First-principles data

formula; symmetry; case; functional; remark; substitutional energy [eV]
Hf3Ru2; P-3; Fe substituting for Ru (8-fold site), 1 in 12; GGA-PBE; -; -0.21
ordered Al0.4Ga0.6As; Cm, No. 8; Ti at the Al position (Ti_Al) (site 2 of 2), substitution level 1/6; SevenNet-0+D3(BJ) (machine-learned potential); -; 0.30
MgPb3O4; P4mm; Sb substituting for Pb (site 3 of 3), 1 in 12; LAK; doubtful: it includes the strain energy of another functional's geometry; 1.12
Ta3CN2; P-6m2, No. 187; Nb at the Ta position (Nb_Ta) (next to 6 N), substitution level 1/12; PET-OMAD-S (machine-learned potential); -; 0.06
NbSiAs; P4/nmm, No. 129; Zr at the Nb position (Zr_Nb), substitution level 1/8; r2SCAN+rVV10; doubtful: it includes the strain energy of another functional's geometry; -0.49
Al3GaO6; R3; Zn substituting for Ga, 1 in 4; GGA-PBEsol; -; 3.07
InGa5N6; P3m1, No. 156; C at the N position (C_N) (site 1 of 6), substitution level 1/18; DFT-LDA; doubtful: it includes the strain energy of another functional's geometry; 4.22
SiGe; P3m1; Al substituting for Si, 1 in 18; vdW-DF-cx; doubtful: it includes the strain energy of another functional's geometry; 0.32
CuTi2S4; I4_1/amd, No. 141; Fe at the Cu position (Fe_Cu), substitution level 1/4; GGA-PBE; -; 0.63
Nb2WCN2; Amm2, No. 38; Ta at the Nb position (Ta_Nb) (next to 2 C and 4 N), substitution level 1/10; SevenNet-l3i5 (machine-learned potential); -; -0.19
PdAu; R-3m, No. 166; Ni at the Pd position (Ni_Pd), +1% (0001) biaxial strain ({111} of the parent cubic lattice), 1 out of 16 replaced; GGA-PBEsol; -; 0.53
ZnSnAs2; R3m; Te substituting for As (next to 1 Sn and 3 Zn), 1 in 14; DFT-LDA; doubtful: it includes the strain energy of another functional's geometry; 0.02
W3MoSe4Te4; Pmm2; As substituting for Te (next to 1 Mo and 2 W), 1 in 8; DFT-LDA; doubtful: it includes the strain energy of another functional's geometry; 0.66
BaCa2PAs; P4mm, No. 99; S at the P position (S_P), substitution level 1/6; GGA-PBE; doubtful; -0.94
Co4Ti3Al; Im-3m, No. 229; Sn at the Al position (Sn_Al), substitution level 1/4; PET-OMat-S (machine-learned potential); -; 1.13
InAlO3; R3c; Zn substituting for In, 1 in 8; GGA-PBEsol; -; 2.27
ordered Hf0.6Zr0.4S1.8Se0.2; Cm, No. 8; As at the S position (As_S) (site 4 of 9), substitution level 1/18; r2SCAN+D3(BJ)-ATM; doubtful: it includes the strain energy of another functional's geometry; 2.95
Si9C; R3m; B substituting for C, 1 in 4; GGA-PBEsol; -; -1.02
AgFeGa4Se8; P1, No. 1; As at the Se position (As_Se) (site 2 of 4), substitution level 1/16; PET-OMat-S (machine-learned potential); -; 1.11
ReMoO6; P4mm, No. 99; vanadium at the Mo position, substitution level 1/4; r2SCAN meta-GGA; doubtful; -0.59
NbMoN2; Pmm2, No. 25; W at the Nb position (W_Nb), substitution level 1/8; RPBE; doubtful: it includes the strain energy of another functional's geometry; 2.11
LiAgF2; I-42d, No. 122; Pb at the Li position (Pb_Li), substitution level 1/8; optB88-vdW; doubtful: it includes the strain energy of another functional's geometry; 3.26
ordered W0.5Mo0.5S1.5Se0.5; P3m1, No. 156; Re at the Mo position (Re_Mo), substitution level 1/4; PBE+D3(BJ); -; 1.72
SnSi2Ge3; P2; B substituting for Si (site 1 of 3), 1 in 8; PET-OMat-S (machine-learned potential); -; 0.84
SrCo2As2; I4/mmm, No. 139; Ni at the Co position (Ni_Co), substitution level 1/10; GGA-PBE; -; -0.07
ordered InP0.25As0.5Sb0.25; P3m1, No. 156; Sn at the P position (Sn_P), substitution level 1/4; GGA-PBEsol; -; 0.93
Sr3Sc2Cu2O5S2; I4/mmm; Se substituting for S, 1 in 4; vdW-DF-C09; doubtful: it includes the strain energy of another functional's geometry; 0.46
CuAu-I Ga0.5Al0.5As; -; Ge at the As position (Ge_As), substitution level 1/16; WC; doubtful: it includes the strain energy of another functional's geometry; 1.46
LaB6; Pm-3m, No. 221; Hf at the La position (Hf_La), substitution level 1/4; GGA-PBEsol; -; 4.10
SnSTe; P3m1, No. 156; Bi at the Te position (Bi_Te) (site 2 of 2), substitution level 1/8; rev-vdW-DF2; -; -0.23
SnGe4C; P3m1; In substituting for Sn, 1 in 4; r2SCAN meta-GGA; -; -0.17
MgCdSn2O6; R3; Sb substituting for Cd, 1 in 4; GGA-PBE; doubtful: it includes the strain energy of another functional's geometry; 1.73